| compound | case | method | remark | result |
|---|---|---|---|---|
| InGaZnO4 in the R3m structure with 11.1% Sb occupancy of the Ga positions (dopant density 1.4×10²¹ cm⁻³) | non-SOC calculation, crystal with distinct Ga and Zn layers, ordered array of charge-neutral dopants, undoped lattice constants from r2SCAN | TASK on r²SCAN geometries | not checked against measurements; the conduction band edge is ill-defined | energy shift on doping of the lowest component of the split conduction band minimum -1.146 eV; CB-edge spectral weight in the lowest split level 51 %; doping-induced energy shift of the second level from the bottom of the split CB edge manifold 0.721 eV; spectral weight of the first excited sublevel of the split conduction band minimum (CBM) 48 % |
| 4H-SiC (P63mc) with N on 2.08% of the Si sites (1.0×10²¹ cm⁻³) | periodic array of neutral dopants, site beside 4 C (hexagonal), at the undoped r2SCAN lattice, site symmetry 3m, no spin-orbit coupling | TASK on r²SCAN geometries | not checked against measurements; another form is close in energy, and other methods may prefer it | doping-induced shift of the lowest sublevel of the split conduction band edge (majority spin) -0.140 eV; spectral weight (lowest level of the split CB edge, majority spin) 21 %; energy change from undoped to doped crystal for the second-lowest majority-spin sublevel of the conduction band minimum 0.087 eV; spectral weight of the second-lowest level into which the conduction band edge splits (majority spin) 65 %; shift on doping of the third-lowest level into which the conduction band edge splits (majority spin) 0.173 eV; spectral weight of the third-lowest level into which the conduction band edge splits (majority spin) 9 % |
| silicon-doped GaAs (F-43m) with a dopant concentration of 6.9×10²⁰ atoms/cm³ (3.12% of the gallium replaced) | regularly spaced neutral dopants, constrained to the pristine r2SCAN cell, no SO coupling | LAK on r²SCAN geometries | not checked against measurements | energy shift on doping of the lowest component of the split conduction band minimum -0.138 eV; CB-edge spectral weight in the lowest split level 79 %; doping-induced energy shift of the second level from the bottom of the split CB edge manifold 0.139 eV; spectral weight of the first excited sublevel of the split conduction band minimum (CBM) 19 % |
| monoclinic β polymorph of Ga2O3 (C2/m) with Ga-site Ta doping (site fraction 8.33%, dopant density 3.2×10²¹/cm³) | dopants: neutral and periodic, site neighbors: 6 O, lattice: undoped r2SCAN, SOC: off | LAK on r²SCAN geometries | not checked against measurements; dopant states pin the Fermi level, so the carrier count is an estimate | doping-induced shift of the lowest sublevel of the split conduction band edge (majority spin) -0.049 eV; spectral weight (lowest level of the split CB edge, majority spin) 68 %; energy change from undoped to doped crystal for the second-lowest majority-spin sublevel of the conduction band minimum 0.406 eV; spectral weight of the second-lowest level into which the conduction band edge splits (majority spin) 27 % |
| SiGe (F-43m) with Bi on 6.25% of the Si sites (1.5×10²¹ cm⁻³) | ordered alloy, periodic array of neutral dopants, at the undoped r2SCAN lattice, no spin-orbit coupling | TASK on r²SCAN geometries | not checked against measurements | energy shift on doping of the lowest component of the split conduction band minimum -0.182 eV; CB-edge spectral weight in the lowest split level 82 %; doping-induced energy shift of the second level from the bottom of the split CB edge manifold 0.296 eV; spectral weight of the first excited sublevel of the split conduction band minimum (CBM) 13 % |
| thallium-doped SiGe (F-43m) with a dopant concentration of 7.3×10²⁰ atoms/cm³ (3.12% of the silicon replaced) | ordered alloy supercell, periodic charge-neutral doping, pristine r2SCAN lattice constants, SOC not included | TASK on r²SCAN geometries | not checked against measurements | energy shift on doping of the lowest component of the split conduction band minimum 0.037 eV; CB-edge spectral weight in the lowest split level 86 %; doping-induced energy shift of the second level from the bottom of the split CB edge manifold 0.184 eV; spectral weight of the first excited sublevel of the split conduction band minimum (CBM) 11 % |
| InP:O (F-43m, [O] = 1.2×10²¹ cm⁻³, 6.25% of the P sublattice) | periodic impurity array (q = 0), undoped r2SCAN+rVV10 latt. params., w/o SOC | HSE06 on r²SCAN geometries | not checked against measurements; its carriers are neither clearly free nor bound; the conduction band edge is ill-defined | energy shift on doping of the lowest component of the split conduction band minimum -1.047 eV; CB-edge spectral weight in the lowest split level 61 %; doping-induced energy shift of the second level from the bottom of the split CB edge manifold 0.915 eV; spectral weight of the first excited sublevel of the split conduction band minimum (CBM) 27 %; energy change from undoped to doped crystal for the third-lowest sublevel of the conduction band minimum 1.536 eV; spectral weight of the third-lowest level into which the conduction band edge splits 8 % |
| antimony-doped P6₃mc ZnO with 2.08% substitution on the zinc sublattice (8.8×10²⁰ dopant atoms/cm³) | neutral dopants in a periodic supercell, lattice constants fixed at the undoped r2SCAN values, 3m site symmetry, without SOC | LAK on r²SCAN geometries | not checked against measurements; another form is close in energy, and other methods may prefer it | energy shift on doping of the lowest component of the split conduction band minimum -1.245 eV; CB-edge spectral weight in the lowest split level 21 %; doping-induced energy shift of the second level from the bottom of the split CB edge manifold 0.314 eV; spectral weight of the first excited sublevel of the split conduction band minimum (CBM) 75 % |